With DFT (r2SCAN), we obtain for a ZnHf2C(001) slab (Cmcm) (6.7 Å thick) an electronic density of states near the Fermi level (within about 0.2 eV) of 0.435 states/eV per atom.

With r2SCAN+rVV10, we obtain for a CoY3(001) slab (Pnma) (6.2 Å thick) an electronic density of states near the Fermi level (within about 0.2 eV) of 1.171 states/eV per atom.